Computed values

bare (100)-oriented silicon surface with asymmetric dimers in a primitive (2×2) pattern, Si atom (bonded to 3 C and N) of intact adsorbed SiMe3(NMe2), coverage 0.85 per nm² by r2SCAN+rVV10 => shortest bond length Si-C 1.86 Å, longest bond length Si-C 1.87 Å, bond length Si-N 1.86 Å, height above the adsorbate-free surface's top heavy atom 2.6 Å